At the vdW-DF2 level, Hf2ZrScNb4 (space group Cmm2) (2 + 2 superlattice) shows a DOS near E_F (about ±0.4 eV) of 1.641 states/eV per atom.

According to PBEsol+U, CuNiO2 (space group Pmmm) (1 + 1 superlattice) has a DOS near E_F (about ±0.4 eV) of 0.376 states/eV per atom.

According to GAM, VCoGe2 (space group P4/nmm) has a DOS near E_F (about ±0.4 eV) of 0.867 states/eV per atom.

According to DFT (r2SCAN), TiPt4 (space group R-3m) has a DOS near E_F (about ±0.4 eV) of 0.984 states/eV per atom.

According to DFT (PBEsol), TiMoMgC (space group P63mc) has a DOS near E_F (about ±0.4 eV) of 0.652 states/eV per atom.

At the hybrid DFT (HSE06) level, BaZn2Bi2 (space group I4/mmm) shows a DOS near E_F (about ±0.4 eV) of 0.221 states/eV per atom.

According to hybrid DFT (HSE06), HfTiWAl2Ga (space group P2/m) (2 + 2 superlattice) has a DOS near E_F (about ±0.4 eV) of 0.446 states/eV per atom.

At the mTASK level, zircon-type LuCrO4 shows a DOS near E_F (about ±0.4 eV) of 0.305 states/eV per atom, a spin polarisation in the vicinity of the Fermi level of 100 % and a largest atomic spin magnetic moment of 1.193 μB.

At the revTPSS level, SrCaMg2Cu4 (space group P4/mmm) (1 + 1 superlattice) shows a DOS near E_F (about ±0.4 eV) of 0.437 states/eV per atom.

According to DFT (r2SCAN), CrMoCN (space group P-3m1) has a DOS near E_F (about ±0.4 eV) of 0.399 states/eV per atom.

At the DFT (r2SCAN) level, LaPrFe2Ge6 (space group Pmn21) (2 + 2 superlattice) shows a DOS near E_F (about ±0.4 eV) of 0.570 states/eV per atom, a spin polarisation in the vicinity of the Fermi level of 1.02 % and a largest atomic spin magnetic moment of 1.906 μB.

According to DFT (PBEsol), Zr2FeZn (space group P4/mmm) has a DOS near E_F (about ±0.4 eV) of 0.747 states/eV per atom, a spin polarisation in the vicinity of the Fermi level of 15.11 % and a largest atomic spin magnetic moment of 0.794 μB.

According to WC, Cr2B (space group I4/mcm) has a DOS near E_F (about ±0.4 eV) of 0.832 states/eV per atom.

At the v2-sregTM level, Ca2AgMg (space group P21/m) shows a DOS near E_F (about ±0.4 eV) of 0.757 states/eV per atom.

According to vdW-DF-cx, TiFeIrGa (space group F-43m) has a DOS near E_F (about ±0.4 eV) of 0.349 states/eV per atom.

According to v2-sregTM, ZrMoSe4 (space group Cm) has a DOS near E_F (about ±0.4 eV) of 0.581 states/eV per atom.

According to v2-sregTM, NbMnFe (space group Imma) has a DOS near E_F (about ±0.4 eV) of 1.400 states/eV per atom.

At the vdW-DF-cx level, Mn2B (space group I4/mcm) (remark: doubtful: the average over energy may be far from the value at the Fermi level itself, and can even change the other way) shows a DOS near E_F (about ±0.4 eV) of 0.953 states/eV per atom.

According to TM, LiCu2Pd2In (space group Imm2) (1 + 1 superlattice) has a DOS near E_F (about ±0.4 eV) of 0.327 states/eV per atom.

According to DFT (r2SCAN), Hf2CuPd (space group P21/m) (4 + 4 superlattice) has a DOS near E_F (about ±0.4 eV) of 0.577 states/eV per atom.

At the MGGAC level, Mn2N (space group Pnnm) shows a DOS near E_F (about ±0.4 eV) of 0.481 states/eV per atom, a spin polarisation in the vicinity of the Fermi level of -9.85 % and a largest atomic spin magnetic moment of 2.594 μB. When Mn2N (ξ-Fe2N type, Pbcn) is measured, the ordered moment is 1.4 μB (for Mn, 230 K, neutron diffraction).

According to MS2, MnCo3Ga4 (space group P4/mmm) has a DOS near E_F (about ±0.4 eV) of 0.389 states/eV per atom, a spin polarisation in the vicinity of the Fermi level of -0.44 % and a largest atomic spin magnetic moment of 2.360 μB.

According to AM05, ZrCrV4C2 (space group Amm2) (1 + 1 superlattice) has a DOS near E_F (about ±0.4 eV) of 0.742 states/eV per atom.

According to DFT (r2SCAN), Ba2Pt2InSnGe4 (space group P4mm) (2 + 2 superlattice) has a DOS near E_F (about ±0.4 eV) of 0.345 states/eV per atom.

At the TASK level, W2HfVS8 (space group Pmm2) (1 + 1 superlattice) (remark: doubtful: the average over energy may be far from the value at the Fermi level itself, and can even change the other way) shows a DOS near E_F (about ±0.4 eV) of 0.402 states/eV per atom.

At the DFT (PBEsol) level, MnFeCo6Ga4 (space group Cmmm) (1 + 1 superlattice) shows a DOS near E_F (about ±0.4 eV) of 0.627 states/eV per atom, a spin polarisation in the vicinity of the Fermi level of 20.52 % and a largest atomic spin magnetic moment of 2.799 μB.

According to DFT (PBEsol), CrGeO2 (space group R-3m) (remark: doubtful: the average over energy may be far from the value at the Fermi level itself, and can even change the other way) has a DOS near E_F (about ±0.4 eV) of 0.355 states/eV per atom and a spin polarisation in the vicinity of the Fermi level of 70.37 %.

According to SOGGA11, Lu2SbBi (space group R-3m) has a DOS near E_F (about ±0.4 eV) of 0.148 states/eV per atom.

According to DFT (r2SCAN), Nb5RuSiGe (space group P-4m2) (2 + 2 superlattice) has a DOS near E_F (about ±0.4 eV) of 0.466 states/eV per atom.

At the DFT (PBEsol) level, Nb3Ti2Mo2 (space group R-3m) shows a DOS near E_F (about ±0.4 eV) of 1.181 states/eV per atom.

At the DFT (PBEsol) level, SbAs5 (space group Cm) shows a DOS near E_F (about ±0.4 eV) of 0.166 states/eV per atom.

According to DFT (r2SCAN), Hf4Pd (space group I4/mmm) has a DOS near E_F (about ±0.4 eV) of 0.936 states/eV per atom.